Computed values

At the r2SCAN level, grain-boundary Ni in fcc Cu (Σ9 asymmetric tilt, planes (111)/(-1-15), axis [1-10]) (substituting for Cu 2.7 Å from the boundary plane, one solute atom per 1.00 nm²) (remark: this method missed its lab check) shows a segregation energy from a substitutional site in bulk Cu (negative if bound) of 0.01 eV.